Calculated properties

We ran r2SCAN+rVV10 on rescaled rev-vdW-DF2 geometries on Zn in place of one Al atom 2.3 Å below the Al-terminated θ-CuAl2(001) surface (remark: the same calculation in rev-vdW-DF2 missed its lab check on pure metals; run without spin, though it may be magnetic) and found that its formation energy of substitutional Zn on the Al site (referenced to the elemental solids) is 0.28 eV and its segregation energy E_seg with respect to the same type of site at a depth of 4.7 Å (negative if this site is favoured) is -0.01 eV.
When an inhibitor layer of aniline (bound by aniline → aniline*) on a-HfO₂ surface covered with fluorine at 6.7 atoms/nm² (1.19 nm² surface unit cell) is calculated with ωB97M-V//r2SCAN+rVV10 (remark: r2SCAN+rVV10 missed its lab check on layers' densities and losses; one patch of a glass that a learned potential made; the slab has a lower form), the coverage-dependent reaction energy per added molecule (0 to 0.8 molecules per nm²) is -1.56 eV, the coverage-dependent reaction energy per added molecule (0.8 to 1.7 molecules per nm²) is -1.78 eV, the coverage-dependent reaction energy per added molecule (1.7 to 2.5 molecules per nm²) is -1.65 eV, the coverage-dependent reaction energy per added molecule (2.5 to 3.3 molecules per nm²) is -1.13 eV and the coverage-dependent reaction energy per added molecule (3.3 to 4.2 molecules per nm²) is -0.52 eV.